Calculations on ruthenium dissolved at low concentration in Y3Ag2Al7 [R-3m] with r2SCAN (remark: it replaces Al; with a chemical potential of -0.44 eV for the replaced atom) yield a solution energy E_sol (elemental solute reference) of -0.86 eV.
Calculations on a SrCl2·2H2O(001) slab [C2/c] (H termination above O and H, from the bulk band edges) with r2SCAN+rVV10 yield an EA of 1.5 eV.